Rh at an Ru site in a-Ru37Ta37N26, mean over sites; RPBE on r2SCAN geometries (remark: not checked against measurements; a learned potential made the glass; only 2 sites gave a value); substitution energy relative to bulk Rh and bulk Ru -0.30 eV
rock-salt ScSb, r2SCAN structure; HSE06 (remark: without dispersion, so weakly bound layers or chains may lie too far apart); resistivity–mean free path product, constant-λ approximation 56.5 ×10⁻¹⁶ Ω m²
gaseous InMe2(OSiMe3)⁺, doublet, cation of: dimethyl(trimethylsiloxo)indium; ωB97X-D3(BJ); shortest In–C bond length (central atom to ligand) 2.085 Å; longest In–C distance from the central atom to a ligand 2.522 Å; In–O distance 1.916 Å; angle subtended at In by two C atoms 103 deg; smallest C–In–O valence angle 93 deg; maximum C–In–O valence angle 164 deg
a-SiO2 with OH coverage of 4.1 nm⁻², C atom (in a molecule with no bond to the surface; bonded to 3 H and N; one of 2 alike) of intact adsorbed SiMe3(NMe2), coverage 0.69 per nm²; r2SCAN+rVV10 (remark: one small patch, and a learned potential made the glass; the surface is metastable, as it has a lower form); shortest C-H bond distance 1.09 Å; C-H bond length (max) 1.10 Å; bond distance R(C–N) 1.47 Å; vertical position with respect to the top non-H surface atom prior to adsorption 1.9 Å
a-Ga-Zn-O (cation ratio Ga:Zn = 5:1), Ga atom (neighbours O at 1.88, 1.92, 2.00, 2.01 and 2.03 Å; nearest metal Ga at 2.85 Å; 4.36 Å from the defect) at an O vacancy holding two H (charge +1; as H2; the missing O was bonded to 3 Ga; nearest metals Ga at 1.7 Å, Ga at 2.6 Å, Ga at 2.8 Å, Ga at 2.9 Å and Ga at 3.4 Å); HSE06 on r2SCAN geometries (remark: a learned potential made the glass; this form is never the stable one in HSE06); integrated s spin density within the atom's PAW sphere 0.004 electrons; α minus β p-electron population in the atom's PAW sphere 0.003 electrons; d-orbital spin population in the atom's PAW sphere 0.001 electrons
porous OSG (SiCOH) with CH3/Si = 2/3 (Si27C18O45H54 cell), reaction Si-CH3 + HCl → Si-Cl + CH4 of one molecule with one Si-CH3 bond, at one 1.83 Å bond picked as typical, with the attacked Si bonded to 3 O and 1 C, and the leaving C to 3 H and 1 Si at angles of 110°, 111° and 111° to the bond; r2SCAN+rVV10 (remark: barely checked against measurements; the glass is a bond-switching model; probably about 0.2 eV too low, to judge by coupled cluster on molecules); E(TS) − E(free molecule) − E(empty glass) 1.62 eV; energy barrier relative to the most stable pre-reaction complex at the bond 2.01 eV
TaN in P-6m2, free-standing 0.44 nm thick (11-20) film, 3 atomic layers; PBEsol on rescaled r2SCAN geometries (remark: not checked against measurements); formation energy per atom relative to the parent bulk crystal at 0 K 1.056 eV atom⁻¹; excess energy per unit nominal surface area at 0 K 3.49 J/m^2
Rh in Fm-3m, Rh vacancy at the 1/2⟨110⟩ edge dislocation, Burgers vector 1/2⟨110⟩, line along ⟨112⟩, glide plane (111), one defect per 9.3 Å of line; PBEsol; separation between the most favourable binding site and the centre of the dislocation core 2.9 Å; excess Voronoi cell volume at its preferred segregation site in the solute-free core -2.1 %
the gas-phase abstraction Ga(CH3)3 + H → Ga(CH2)(CH3)2 + H2; ωB97M-V//ωB97X-D3(BJ); ΔrH(298 K) -16.0 kJ/mol; free enthalpy of reaction ΔrG at 100 °C and 1 bar -25.0 kJ/mol; free enthalpy of reaction ΔrG at 200 °C and 1 bar -28.1 kJ/mol; free enthalpy of reaction ΔrG at 300 °C and 1 bar -31.2 kJ/mol; free enthalpy of reaction ΔrG at 400 °C and 1 bar -34.5 kJ/mol
the reaction Ir(hfac)* → Ir* + hfac* on Ir(111), hfac: hexafluoroacetylacetonate; rev-vdW-DF2 (remark: this method puts whole depositions too far uphill); reaction energy with each species adsorbed separately 0.46 eV
InAl7N8 in Cm, Zr on Al's site, an ordered alloy, on the 4b site with 4 N neighbours at a mean 1.90 Å, with the pure elements as reservoirs; r2SCAN with HSE06 band edges (remark: not checked against measurements); energy of defect formation with the Fermi level at the gap centre 0.18 eV; energetically most favorable charge state, Fermi level halfway between VBM and CBM 1 e
O⁻ formation via the gas-phase ion-pair process BaO + e → O⁻ + Ba⁺ + e; ωB97M-V//ωB97X-D3(BJ) (remark: not checked against measurements); 0 K thermochemical threshold energy 9.33 eV